Simulation summary

When an O atom (bonded to 3 Zn at 1.93 to 1.96 Å) in a-InGaZnO₄ at a low density of 5.24 g/cm³ (defect-free, melt-quenched sample 5) is calculated with LAK on r²SCAN geometries (remark: such values missed their lab check; a learned potential made the glass), the quadrupole coupling C_Q of ¹⁷O is -2.81 MHz.